Calculated properties

At the MACE-MPA-0 (machine-learned potential) level, monoclinic VZrSe$_{4}$ in Pc shows a lowest Γ-point phonon frequency excluding acoustic modes (imaginary reported as negative) of 51.88 cm-1.